[HISS] BaPt₃Cu₂ (P6/mmm), neutral H interstitial (Hᵢ), 36-site supercell: average DOS within approximately ±0.4 eV of the Fermi level = 0.198 states/eV per atom
[DFT (r2SCAN)] InBiO2 (R-3m), (10-10) surface, 8.7 Å film (remark: doubtful): work function φ = 3.74 eV
[DFT (PBEsol)] Nb₅V₃C₃N₅ (P3m1): second-order elastic constant C33 = 822.9 GPa, second-order elastic constant C44 = 165.8 GPa, Poisson's ratio from the Hill-averaged bulk and shear moduli = 0.242
[DFT (r2SCAN)] Ti₃MoGa₂ (P4/mmm), (110) surface plane, 6.8 Å thick layer: work function φ = 4.51 eV